DFT results

Compound & Symmetry & Case & Theory & Remark & Result \\
\hline
Gd2 Ge1 O5 & P2_1/c, No. 14 & - & r2SCAN meta-GGA & - & calculated electronic band gap 4.52 eV \\
Ga5 P3 Te3 & Pc, No. 7 & - & r²SCAN+rVV10 & - & modulus of rigidity 38 GPa; Young's modulus 94 GPa \\
manganese aluminum antimonide (Mn2Al2Sb) & C2/m, No. 12 & (201) slab & r2SCAN meta-GGA & - & WF 4.13 eV \\
bismuth scandium oxide (BiScO4) & P2/c, No. 13 & - & HSE06 hybrid DFT & - & calculated electronic band gap 2.60 eV \\
barium ruthenium oxide (Ba4Ru6O19) & I23, No. 197 & - & r2SCAN meta-GGA & - & magnetic moment per atom 0.00 μB per atom \\
intermetallic HoGa6 & P4/nbm, No. 125 & (100) slab & r2SCAN meta-GGA & - & WF 4.11 eV \\
intermetallic LiRh & Pm-3m, No. 221 & - & r2SCAN meta-GGA & with most of the surface rearranged & elongation of the Wulff shape 1; equilibrium morphology flatness 1; largest {hkl} Wulff area fraction 93 %; weighted surface energy of the Wulff shape 0.98 J m⁻²; formation energy of a 5 nm nanoparticle 0.163 eV/atom; sphericity of the Wulff shape 0.96 \\
O56 Si7 Sn1 V16 & R-3, No. 148 & - & r2SCAN meta-GGA & - & theoretical density 3.07 g cm⁻³; formation energy with respect to competing phases 52 meV/atom; cohesive energy per atom 5.92 eV/atom \\
Cd3 Mg2 S4 Te1 & I-4m2, No. 119 & Mg-site Cu (Cu_Mg) & the study of a defect (r²SCAN+rVV10, against HSE06's band edges, with one trapped carrier's self-interaction removed) & - & mid-gap defect formation energy in the most favourable chemical-potential limit 0.18 eV; formation energy of the defect on its preferred site (Fermi level at midgap, most favourable chemical potentials) 0.18 eV \\
niobium ruthenium phosphide (NbRuP) & Pnma, No. 62 & (101) slab & r2SCAN meta-GGA & - & surface energy σ 2.59 J m⁻² \\
scandium gallium selenide (ScGa7Se20) & Cm, No. 8 & (10-1) slab & r²SCAN+rVV10 & - & surface energy σ 0.14 J m⁻² \\
monoclinic arsenic triselenide & P2_1/c, No. 14 & scheme: MBD, parts: layers & HSE06+MBD (on r²SCAN+D4's structures) & - & MBD-corrected HSE06 exfoliation energy E_exf 13.1 meV Å⁻² \\